Computed values

HSE06 run on rubidium thallium manganese bromide RbTl₂MnBr₆ in P1 finished: sizes of the largest moments within atomic spheres (Mn) = 4.00 μB
HSE06 run on AgMn₃(BO₃)₄ in R32 finished: sizes of the largest moments within atomic spheres (Mn) = 2.96 μB
HSE06 run on CaLaAgFeO₆ in Pc finished: sizes of the largest moments within atomic spheres (Fe) = 3.15 μB
HSE06 run on Cd6FeO8 in I4/mmm finished: sizes of the largest moments within atomic spheres (Fe) = 3.42 μB, sizes of the largest moments within atomic spheres (O) = 0.12 μB
HSE06 run on MgNiPuO6 in C2/c finished: sizes of the largest moments within atomic spheres (Pu) = 1.30 μB, sizes of the largest moments within atomic spheres (Ni) = 0.87 μB, sizes of the largest moments within atomic spheres (O) = 0.19 μB
HSE06 run on manganese palladium chloride MnPdCl₆ in P-31m finished: sizes of the largest moments within atomic spheres (Mn) = 4.46 μB
HSE06 run on nickel cobalt iron fluoride NiCoFeF₆ in P4₂nm finished: sizes of the largest moments within atomic spheres (Fe) = 3.47 μB, sizes of the largest moments within atomic spheres (Co) = 2.64 μB, sizes of the largest moments within atomic spheres (Ni) = 1.75 μB
HSE06 run on UGeO4 in I41/a finished: sizes of the largest moments within atomic spheres (U) = 1.71 μB
HSE06 run on LiMoP₂O₇ in P2₁ finished: sizes of the largest moments within atomic spheres (Mo) = 1.76 μB
HSE06 run on C12H12Cu3N8 in P-1 finished: sizes of the largest moments within atomic spheres (Cu) = 0.70 μB
HSE06 run on rubidium cadmium nickel fluoride Rb₃CdNi₂F₉ in P-3m1 finished: sizes of the largest moments within atomic spheres (Ni) = 1.76 μB
HSE06 run on calcium titanium iridium oxide Ca₂TiIrO₆ in P2₁/c finished: sizes of the largest moments within atomic spheres (Ir) = 0.49 μB
HSE06 run on actinium gallium silicide Ac₃GaSi₃ in Imm2 finished: sizes of the largest moments within atomic spheres (Ac) = 0.13 μB
HSE06 run on sodium iron chloride NaFeCl₃ in P2₁/m finished: sizes of the largest moments within atomic spheres (Fe) = 3.58 μB
HSE06 run on MFM-300(V(IV)) (C₁₆H₆O₁₀V₂) finished: sizes of the largest moments within atomic spheres (V) = 0.78 μB
HSE06 run on lanthanum chromium fluoride LaCrF₆ in Fm-3m finished: sizes of the largest moments within atomic spheres (Cr) = 2.43 μB
HSE06 run on BaMo₃(BO₃)₄ in C2 finished: sizes of the largest moments within atomic spheres (Mo) = 1.66 μB
HSE06 run on rubidium manganese indium bromide Rb₂MnInBr₆ in Fm-3m finished: sizes of the largest moments within atomic spheres (Mn) = 4.46 μB, sizes of the largest moments within atomic spheres (In) = 0.18 μB
HSE06 run on KCoVCl6 in C2 finished: sizes of the largest moments within atomic spheres (Co) = 2.68 μB, sizes of the largest moments within atomic spheres (V) = 1.75 μB
HSE06 run on RaCo2P2 in I4/mmm finished: sizes of the largest moments within atomic spheres (Co) = 0.76 μB
HSE06 run on Ni₂FeAsO₆ in R3 finished: sizes of the largest moments within atomic spheres (Fe) = 3.97 μB, sizes of the largest moments within atomic spheres (Ni) = 1.71 μB, sizes of the largest moments within atomic spheres (O) = 0.13 μB
HSE06 run on Rb₅PtO₂Se in P4/mmm finished: sizes of the largest moments within atomic spheres (Pt) = 0.43 μB, sizes of the largest moments within atomic spheres (O) = 0.20 μB
HSE06 run on FeWCl5 in C2/c finished: sizes of the largest moments within atomic spheres (Fe) = 3.57 μB, sizes of the largest moments within atomic spheres (W) = 1.80 μB
HSE06 run on mercury protactinium bromide Hg₂PaBr₅ in I4/mmm finished: sizes of the largest moments within atomic spheres (Pa) = 0.92 μB
HSE06 run on tin vanadium chloride SnVCl₆ in P-31c finished: sizes of the largest moments within atomic spheres (V) = 2.42 μB
HSE06 run on Tb5Mn2O12 in C2/m (remark: 4f moments left out) finished: sizes of the largest moments within atomic spheres (Mn) = 2.60 μB, sizes of the largest moments within atomic spheres (O) = 0.28 μB
HSE06 run on CaNiP₂O₇ in P-1 finished: sizes of the largest moments within atomic spheres (Ni) = 1.75 μB
HSE06 run on NiIBr in P6₃mc finished: sizes of the largest moments within atomic spheres (Ni) = 1.59 μB, sizes of the largest moments within atomic spheres (I) = 0.17 μB, sizes of the largest moments within atomic spheres (Br) = 0.13 μB
HSE06 run on cesium vanadium bromide Cs₂VBr₄ in I4/mmm finished: sizes of the largest moments within atomic spheres (V) = 2.61 μB
HSE06 run on cesium manganese titanium bromide CsMnTiBr₆ in C2 finished: sizes of the largest moments within atomic spheres (Mn) = 4.55 μB, sizes of the largest moments within atomic spheres (Ti) = 0.88 μB
HSE06 run on magnesium aluminum vanadium oxide MgAl₄VO₈ in R3m finished: sizes of the largest moments within atomic spheres (V) = 2.16 μB
HSE06 run on Sr₃Ca₅Mn₃Fe₅O₂₄ in P1 finished: sizes of the largest moments within atomic spheres (Fe) = 3.56 μB, sizes of the largest moments within atomic spheres (Mn) = 2.77 μB